Calculated properties

KAgBr₆ (space group P1̄, No. 2) by r2SCAN+rVV10 → electron effective mass at 17° from [111̄] 0.12 m₀, electron effective mass at 17° from [011] 3.3 m₀
C₁₇H₁₁NO₄ (space group P1̄, No. 2) by r2SCAN+rVV10 → effective mass of electrons (13° from the normal to the a–c plane) 9.6 m₀, conduction-band effective mass at 4° from the a axis 30 m₀
HgInSeCl (space group P3m1, No. 156) by r2SCAN+rVV10 → electron mass m* in the basal (ab) plane 0.23 m₀, electron mass parallel to the c-axis 0.29 m₀
AgCuIn₂Se₄ (space group I4̄, No. 82) by r2SCAN+rVV10 → electron mass m* in the basal (ab) plane 0.044 m₀, electron mass parallel to the c-axis 0.038 m₀